Computed values

Formula & System & Method & Mean Co-N bond length [Å] & Shortest intermolecular C-H contact [Å] & Shortest intermolecular H-H contact [Å] & Shortest intermolecular C-C contact [Å] \\
\hline
solid Co(C13H19N2)2 (C13H19N2 has SMILES CC(C)N=c1cccccc1[N-]C(C)C) & molecular solid crystallizing in P$\bar{1}$, primitive cell containing 2 formula units & rev-vdW-DF2 & 1.944 & 2.68 & 2.13 & 3.46 \\